formula	space group	functional	result	expt.
In₈Hg₆PbTe₂₀	I4̄, #82	HSE06	calculated minimum vertical gap between the valence and conduction bands 0.59 eV	-
2H-NbSe₂	-	r²SCAN+rVV10	theoretical density 6.20 g/cc; signed distance to the hull of all other phases (positive above) -49 meV/atom; cohesive energy Ec 5.04 eV per atom; N(EF) 0.34 per eV per atom	density = 6.3 g/cm³ (hexagonal, 298 K)
B2 CsCl	-	r²SCAN+rVV10	net magnetization 0.0 μB per atom	-
InNaGe₂N₄	Pc, #7	r2SCAN	compression modulus 146 GPa	-
(100) TiThO₄ surface	I4₁/amd, #141	r2SCAN	specific surface energy 0.8 J/m^2	-
TiHf₄C₄N	C2/m, #12	r2SCAN	cell volume per atom 12 Å³/atom	-
MgRh2S4	Fd-3m	evGW0	calculated bandgap 1.9 eV	-
(131) LaCaGe₃ surface	Cmcm, #63	r2SCAN	E_vac − EF 3.6 eV	-